Simulation summary

We ran rev-vdW-DF2 on atomic H on I-precovered Rh(111) (5.0 I/nm²) (surface cell area 1.01 nm²) and found that its shortest bond from adsorbate H to surface Rh is 1.78 Å.
When H2_ad on the RhAl(110) facet terminated by both Al and Rh and already bearing F adatoms at an areal density of 9.9 nm⁻² (surface cell area 1.01 nm²) is calculated with rev-vdW-DF2 (remark: the surface itself rearranges; it may split as it lands; the layer has a lower arrangement that the search missed; the search may have missed a lower arrangement of the layer; may include a further rebuilding of the surface), the shortest bond from adsorbate H to surface Rh is 1.71 Å and the H-H bond length within the adsorbate is 0.92 Å.